Within HSE06@PBE, a neutral hydrogen vacancy in perovskite potassium magnesium hydride (40-atom cell) (remark: doubtful) is found to have a net spin moment of the cell of 1 μB.
the (110) rock-salt silver(I) chloride surface [Fm-3m, #225] (21.2 Å film) was studied in HSE06 hybrid DFT, where its electron affinity equals 4.02 eV. Experimentally, AgCl (Fm-3m) has an electron affinity of 3 eV.
A neutral Ga-on-P antisite in InGaPAs [I212121] (32-atom cell) was studied in DFT (PBE), where its mean outward shift of the defect site's first shell of neighbours equals 0.077 Å and its largest shift of a host atom equals 0.118 Å.
Within rev-vdW-DF2, a sheet of CoNiAsI [P3m1] (2 layers) is found to have a density of states within about 0.2 eV of the Fermi level of 0.879 states/eV per atom.